First-principles data

With DFT-r2SCAN, we obtain for Tl2Cr2US6 [C2/m] a hole mass (along a) of 1.8 m_e and a hole mass (along b) of 6.6 m_e.